DFT results

Formula & Symmetry & Functional & Result \\
\hline
ZnBeSe2 & R3m & r²SCAN & energy above hull 42 meV/atom; cohesive energy 3.43 eV/atom; density 4.83 g/cm³ \\
Y2Ru5InSi2 & P4/mbm & r²SCAN & permittivity at 633 nm (ε1) 7.7; permittivity at 633 nm (ε2) 14 \\
Ti2V3W2 & R-3m & r²SCAN & states at Fermi level with spin-orbit coupling 0.93 per eV per atom; cohesive energy with spin-orbit coupling 5.49 eV/atom \\
Sb2TeI & R-3m & r²SCAN+rVV10 & mean Bader charge (Sb) 0.39 e; mean Bader charge (Te) -0.38 e; mean Bader charge (I) -0.39 e \\